Computed values

Hf2ZrW3N6 (P-6) / PBE / DOS near E_F (about ±0.4 eV): 0.119 states/eV per atom
L10 CuNi, Al replacing Ni, sublattice concentration 1/16 / PBEsol (remark: doubtful) / DOS near E_F (about ±0.4 eV): 0.974 states/eV per atom
Ta2WTiSi4 (Pmm2), neutral Ta-site vacancy (next to 6 Si, 2 Ta and 4 W), 32-atom supercell / r2SCAN+rVV10 / DOS near E_F (about ±0.4 eV): 0.499 states/eV per atom
Ti2TaVSi4 (Pmm2) / r²SCAN / DOS near E_F (about ±0.4 eV): 0.504 states/eV per atom
PtSeTe (P3m1), neutral Te on the Se site, 27-atom supercell / LDA (remark: doubtful) / DOS near E_F (about ±0.4 eV): 0.340 states/eV per atom
PbSn (Cm) / vdW-DF-C09 / DOS near E_F (about ±0.4 eV): 0.213 states/eV per atom
Hf2TiCN2 (P3m1) / LDA / DOS near E_F (about ±0.4 eV): 0.291 states/eV per atom
Hf2Ti2C3N (R3m), neutral C on the N site, 32-atom supercell / PBEsol / DOS near E_F (about ±0.4 eV): 0.183 states/eV per atom
SrCaPd2In (Cc) / SCAN / DOS near E_F (about ±0.4 eV): 0.411 states/eV per atom
Si3Ge2C (Pm) / PBE / DOS near E_F (about ±0.4 eV): 0.126 states/eV per atom / mixing energy relative to SiGe and SiC in the Pm structure: 143.5 meV/atom
NbSSe, Bi replacing Se in a sheet, sublattice concentration 1/12 / PBE (remark: doubtful: the average over energy may be far from the value at the Fermi level itself, and can even change the other way) / DOS near E_F (about ±0.4 eV): 0.637 states/eV per atom
TaNbW2SSe7 (Pm) / PBE+D3(BJ) / DOS near E_F (about ±0.4 eV): 0.374 states/eV per atom / mixing energy relative to Nb2W2SSe7 and Ta2W2SSe7 in the Pm structure: -0.385 meV/atom
TiMoW2Fe8 (P3m1) / PBE / DOS near E_F (about ±0.4 eV): 1.372 states/eV per atom
Sr5SbP2O12 (P2/m) / TPSS / DOS near E_F (about ±0.4 eV): 0.105 states/eV per atom
Zr6CuBi2 (P-62m), Hf replacing Zr (11-fold site), doped with 16.7% hafnium / PW91 / DOS near E_F (about ±0.4 eV): 0.801 states/eV per atom
L12 LaPd3 (Pm-3m), neutral La-site vacancy, 32-atom supercell / PBEsol (remark: doubtful) / DOS near E_F (about ±0.4 eV): 0.479 states/eV per atom
D022 niobium trialuminide (I4/mmm) / PBEsol / DOS near E_F (about ±0.4 eV): 0.155 states/eV per atom
K2BiSbO6 (P4/mmm) / PBE (remark: doubtful) / DOS near E_F (about ±0.4 eV): 0.264 states/eV per atom
ZrRe2 (P6_3/mmc) / PBEsol / DOS near E_F (about ±0.4 eV): 0.938 states/eV per atom
Fe7Co4Ni3 (P4/mmm), Zn replacing Fe (site 3 of 4), doped with 14.3% zinc / optB88-vdW / DOS near E_F (about ±0.4 eV): 0.997 states/eV per atom / degree of spin polarisation around E_F: -63.96 % / total magnetic moment per cell: 24.27 μ_B / maximum site-projected spin moment: 2.704 μ_B
MoB (molybdenum monoboride) (C2/c), Mn replacing Mo, sublattice concentration 1/14 / r²SCAN / DOS near E_F (about ±0.4 eV): 0.405 states/eV per atom / degree of spin polarisation around E_F: -0.52 % / total magnetic moment per cell: 2.939 μ_B / maximum site-projected spin moment: 3.076 μ_B
LaFe2Ir2As12 (C2/m) / PBE / DOS near E_F (about ±0.4 eV): 0.292 states/eV per atom
Si7C (P-43m), neutral Si-on-C antisite, 32-atom cell / GFN1-xTB (tight binding) / DOS near E_F (about ±0.4 eV): 0.127 states/eV per atom
Pb3Si2C3, sheet / optB88-vdW / DOS near E_F (about ±0.4 eV): 0.216 states/eV per atom
Z-phase NbCrN, Bi replacing Nb, doped with 12.5% bismuth / vdW-DF-cx / DOS near E_F (about ±0.4 eV): 0.441 states/eV per atom
Mg3Sb2P4 (P-43m) / PBEsol / DOS near E_F (about ±0.4 eV): 0.249 states/eV per atom
GaAs (gallium monoarsenide) (P-3m1) / PBE / DOS near E_F (about ±0.4 eV): 0.474 states/eV per atom
α-SnO (P4/nmm), Sb substituting for Sn, 25% Sb / r2SCAN+rVV10 / DOS near E_F (about ±0.4 eV): 0.187 states/eV per atom
In3GaN2As2 (Cmm2) / r2SCAN+rVV10 / DOS near E_F (about ±0.4 eV): 0.140 states/eV per atom
BaSrNbTiO6 (P4/nmm) / r²SCAN / DOS near E_F (about ±0.4 eV): 0.206 states/eV per atom
TiS2 (titanium disulphide), Al replacing Ti in a sheet, doped with 8.33% aluminum / GFN1-xTB (tight binding) / DOS near E_F (about ±0.4 eV): 0.473 states/eV per atom
Mn2CoNiSb2 (R3m) / PBEsol / DOS near E_F (about ±0.4 eV): 0.404 states/eV per atom / degree of spin polarisation around E_F: 78.20 % / maximum site-projected spin moment: 3.393 μ_B